Simulation summary

Sb2AsS2 (space group C2/m), Fe substituting for Sb (3-fold site), 1 in 12 | r2SCAN+rVV10 | net spin magnetization integrated over the cell 5 μ_B | max. atomic spin moment m_s 3.534 μ_B